Formula & Space group & Theory & Remark & Relative energy E$_{rel}$ (reference: Pa-3 structure) [meV atom⁻¹] \\
\hline
NiTe$_2$ (nickel ditelluride) & P6$_3$/mmc & DFT-PBE & doubtful: it includes the strain energy of another functional's geometry & 61.77 \\